Computed values

H abstraction from cod, Cu(hfac)(cod)* → Cu(cyclo[CCH₂CH₂CHCHCH₂CH₂CH])(hfac)* + H*, on CH₃-covered (3.8 nm⁻²) θ-CuAl₂(001) terminated by Al, 1.83 nm² cell, cod: 1,5-cyclooctadiene, hfac: hexafluoroacetylacetonate by r2SCAN+rVV10//rev-vdW-DF2 (remark: the same calculation in rev-vdW-DF2 missed its lab check on clean surfaces' barriers; the surface itself rearranges; the search may have missed a lower arrangement of the layer; the barrier may be too low, as DFT didn't follow the whole path; the clean surface was searched harder than the layer; the clean surface's value is doubtful; it binds differently on the clean surface) → energy of the transition state less that on the clean surface, both relative to the gas -0.58 eV
monoclinic ScAl₇N₈ (space group Cm), vanadium-on-Al substitution, an ordered alloy, on the 2a site with 4 N neighbours at a mean 1.91 Å by DD-RSH-CAM (remark: this method missed its lab check on levels) → emission width at 300 K (electron capture at charge +1) 0.71 eV
Al₂O₃ film on the Ge(001) substrate, Ge atom (bonded to 1 O at 1.84 Å and 3 Ge at 2.49 to 2.55 Å; 0.0 Å from the defect's centre; 0.3 Å into the Ge from the interface) at a Ge dangling bond (backed by three Ge) (charge +1; 0.3 Å into the Ge from the interface) in a stack by PBEsol ΔSCF on HSE06 geometries (remark: atoms' shifts narrowly missed their lab check; one small model of the interface; includes a wider rearrangement of the stack; a final state kept from drawing electrons into an empty level) → core-level Ge 2p binding-energy shift (relative to the mean line inside the Ge without the defect) 0.62 eV, initial-state part of the Ge 2p shift (relative to the mean line inside the Ge without the defect) 0.46 eV, final-state (screening) part of the Ge 2p shift (relative to the mean line inside the Ge without the defect) 0.16 eV
amorphous Si₅₂N₅₆H₁₆ (a model of Si-rich SiN:H at 13 at.% H concentration), reaction Si-Si + NH3 → Si-NH2 + H-Si of one molecule with one Si-Si bond, at one 2.37 Å bond picked for a low product, with the attacked Si bonded to 3 N and 1 Si, and the leaving Si to 3 N and 1 Si at angles of 98°, 98° and 117° to the bond by rev-vdW-DF2 on r2SCAN+rVV10 geometries (remark: barely checked against measurements; the glass is a bond-switching model; other bonds change too; probably about 0.2 eV too low, to judge by coupled cluster on molecules; includes the molecule's move from another atom, where it may react more easily) → activation barrier (from the molecule's lowest state beside the bond) 1.68 eV
BN (space group F-43m), Mg on B's site, in its lowest form at each charge by HSEsol (remark: not checked against measurements) → transition level above valence band (0/-1) 0.57 eV, pressure coefficient of the transition level's height above the valence band (0/-1) 1 meV/GPa, pressure coefficient of the transition level's depth below the conduction band (0/-1) 2 meV/GPa
an O vacancy near the interface of amorphous La2O3 on amorphous HfO2, 0.5 Å into the amorphous La2O3 from interface 1, at a site bonded to 1 Hf + 3 La by r²SCAN (remark: one site in one model; the glass itself may hold the carrier; the same calculation in HSE06 missed its lab check) → transition level above valence band of amorphous La2O3 (+1/0) 3.06 eV, transition level above valence band of amorphous La2O3 (0/-1) 3.51 eV
an extra Be atom in amorphous NbN, relaxed from the largest voids, mean over sites by RPBE on r2SCAN geometries (remark: not checked against measurements; a learned potential made the glass; the glass settled further at some sites) → solution energy (against bulk Be) -0.15 eV
zinc-blende aluminium arsenide, As-site vacancy complexed with a Be-on-Al substitution, in its lowest form at each charge by DD-r2SCAN (remark: not checked against measurements) → relaxation volume (charge -1, Fermi level at the valence band top) -24.6 Å³, relaxation volume (charge -1, Fermi level at the conduction band bottom) -21.6 Å³, slope of the formation energy with tensile biaxial strain in the (001) plane (charge -1, Fermi level at the valence band top, minimum over orientations) 78 meV/%, slope of the formation energy with tensile biaxial strain in the (001) plane (charge -1, Fermi level at the valence band top, maximum over orientations) 149 meV/%, slope of the formation energy with tensile strain under uniaxial stress along [110] (charge -1, Fermi level at the valence band top, minimum over orientations) 21 meV/%, slope of the formation energy with tensile strain under uniaxial stress along [110] (charge -1, Fermi level at the valence band top, maximum over orientations) 125 meV/%
tetragonal hafnium(IV) silicate (HfSiO₄) (space group I4₁/amd), Ti-on-Hf substitution complexed with a N-on-O substitution, charge 0, spin 1/2, about Cs symmetry by r2SCAN on HSE06 geometries → net spin on all the Hf atoms -0.01 electrons, net spin on all the N atoms 0.85 electrons, net spin on all the O atoms 0.17 electrons, net spin on all the Si atoms 0.01 electrons, net spin on all the Ti atoms -0.02 electrons
a-Ga-Zn-O (cation ratio Ga:Zn = 1:5), Zn atom (bonded to 4 O; 3.04 Å from the defect) at interstitial H (charge -1; as H on metal; nearest metals Zn at 1.6 Å, Zn at 1.8 Å, Zn at 3.0 Å, Zn at 3.0 Å and Zn at 3.2 Å) by HSE06 on r2SCAN geometries (remark: such values missed their lab check; a learned potential made the glass; usually not the lowest form at this charge) → quadrupole coupling C_Q of ⁶⁷Zn 33.3 MHz
hafnium zirconate (HfZrO₄) (space group Pc), Y-on-Hf substitution complexed with a F-on-O substitution, polar orthorhombic phase, Hf and Zr in alternate (001) planes, charge -2, on the O site with 2 Zr at 2.04 to 2.16 Å and 1 Hf at 2.13 Å, atom: F with 2 Zr at 2.18 to 2.19 Å, 1 Y at 2.35 Å and 4 O at 2.51 to 2.66 Å, part of the defect by HSE06 ΔSCF on r2SCAN geometries (remark: such values missed their lab check, which had only other elements) → core-level F 1s binding-energy shift (relative to F on O's site at charge +1) -0.72 eV
a-In-Ga-O (cation ratio In:Ga = 1:5), Ga atom (bonded to 5 O at 1.90 to 1.96 Å), defect-free, quenched sample 8 by r2SCAN with semicore states (remark: such values missed their lab check; a learned potential made the glass) → quadrupole coupling C_Q of ⁷¹Ga 15.7 MHz
amorphous In-Zn oxide (In:Zn = 1:3), Zn atom (bonded to 4 O; 3.56 Å from the defect) at an O vacancy holding one H (charge +1; as H on metal; the missing O was bonded to 2 In and 2 Zn; nearest metals Zn at 1.9 Å, Zn at 2.2 Å, In at 2.4 Å, In at 2.4 Å and Zn at 3.1 Å) by r²SCAN (remark: such values missed their lab check; a learned potential made the glass) → quadrupole coupling C_Q of ⁶⁷Zn -17.6 MHz, field-gradient asymmetry η 0.37
the reaction Al(N(CH3)2)2(Cp)* → Al(N(CH3)2)2* + (Cp)* on Al-terminated D023-ZrAl3(110) by r2SCAN+rVV10//rev-vdW-DF2 (remark: the same calculation in rev-vdW-DF2 missed its lab check) → activation barrier from the adsorbed reactant 0.52 eV, energy of the transition state relative to the gas-phase reactant -2.68 eV
a-In–Ga–Zn–O with cation ratio In:Ga:Zn = 1:3:6, O atom (bonded to 4 Zn; 2.71 Å from the defect) at an O vacancy holding one H (charge +1; as H on metal; the missing O was bonded to 1 Ga and 3 Zn; nearest metals Zn at 1.8 Å, Zn at 1.8 Å, Zn at 2.7 Å, Zn at 2.9 Å and Ga at 2.9 Å) by HSE06 on r2SCAN geometries (remark: such values missed their lab check; a learned potential made the glass; includes a lasting rearrangement of the glass; the sign means little, as η is near 1) → quadrupole coupling C_Q of ¹⁷O 2.61 MHz
bixbyite indium sesquioxide (space group Ia-3), Rh-on-In substitution, charge +2, spin 1, on the In site with 6 O at a mean 2.18 Å, about Ci symmetry, nucleus: In with 6 O at 2.12 to 2.28 Å, 3.35 Å from the atom with the most spin, mean of 2 alike by HSE06 → quadrupole coupling eQVzz/h of ¹¹⁵In 156 MHz, field-gradient asymmetry η 0.60, net spin on the atom (in its Voronoi cell) -0.001 electrons